Formula & Symmetry & Method & Remark & Hole mass (harmonic mean over directions) [m_e] \\
\hline
Fe4Sb4Se3S & P1, triclinic & MS-PBEl & doubtful & 0.965 \\
In3P2As & C2, monoclinic & PBEsol & doubtful: the gap is so narrow that the bands may be inverted & 0.054 \\